Simulation summary

compound; space group; case; functional; remark; result
CsV(SO₄)₂; No. 147; T = 600 K; r2SCAN+U; -; "median group speed of heat-carrying modes in the direction of best heat conduction 2.0 km/s; τ_median of heat carriers along the axis of largest κ 0.77 ps"
GeSi₃; No. 115; p-type transport; PBEsol on HSE06 bands + SOC; -; "a-axis drift mobility (300 K) 1100 cm² V⁻¹ s⁻¹; μ_drift (∥ c, 300 K) 1100 cm² V⁻¹ s⁻¹"
SrCoRuO₅; No. 15; -; r2SCAN+U; without LO-TO splitting; top zone-centre optical mode 794 cm⁻¹
lithium pyroarsenate; No. 2; T = 300 K; r²SCAN; -; "50% quantile of the κL-weighted phonon frequency distribution 54 cm⁻¹; 90% quantile of the κL-weighted phonon frequency distribution 195 cm⁻¹"
CaFe₃(CO₃)₄; No. 146; -; r2SCAN+U and HSE06; -; "wavenumber ν̃ of the most intense IR line 1395 cm⁻¹; infrared intensity IIR of the strongest IR-active phonon 9473 km/mol; total IR intensity 16721 km/mol; maximum polar LO phonon wavenumber 1597 cm⁻¹"
Cd₃ZnO₄; No. 215; p-type transport; HSE06 + SOC; -; "Seebeck coefficient α for a doping density of 1e+18/cm³ at 900 K 792 μV K⁻¹; Seebeck coefficient α for a doping density of 1e+19/cm³ at 900 K 624 μV K⁻¹; Seebeck coefficient α for a doping density of 1e+20/cm³ at 900 K 426 μV K⁻¹; Seebeck coefficient α for a doping density of 1e+21/cm³ at 900 K 232 μV K⁻¹"
LaFeN2; P3121; -; r²SCAN; -; "square root of the per-axis mean-square displacement (MSD) of La at 0 K 0.034 Å; square root of the per-axis mean-square displacement (MSD) of Fe at 0 K 0.037 Å; square root of the per-axis mean-square displacement (MSD) of N at 0 K 0.059 Å"
YCu₄In; No. 216; p-type transport; HSE06 + SOC; -; "Seebeck coefficient α for a doping density of 1e+18/cm³ at 300 K 9 μV K⁻¹; Seebeck coefficient α for a doping density of 1e+19/cm³ at 300 K 19 μV K⁻¹; Seebeck coefficient α for a doping density of 1e+20/cm³ at 300 K 82 μV K⁻¹; Seebeck coefficient α for a doping density of 1e+21/cm³ at 300 K 76 μV K⁻¹"
Zr₂S₃; No. 12; -; r²SCAN; -; "dω/dP of the highest-frequency phonon 6.1 cm-1/GPa; Grüneisen parameter γi of the highest-wavenumber mode 1.34; min. Grüneisen γ (modes ≥ 50 cm-1) 0.74; bulk modulus (K) 84 GPa"
Pr3Sb5O12; I-43m; -; r²SCAN; -; "average Pr vibrational frequency ωav 141 cm⁻¹; average Sb vibrational frequency ωav 163 cm⁻¹; average O vibrational frequency ωav 392 cm⁻¹"
KPO₂NH; No. 148; -; r²SCAN; -; formation energy from the elements -1.7 eV per atom
Ca₂WO₅; No. 5; T = 600 K; r²SCAN; -; "frequency at 50% cumulative lattice thermal conductivity for 100 nm grains 67 cm⁻¹; frequency at 90% cumulative lattice thermal conductivity for 100 nm grains 453 cm⁻¹"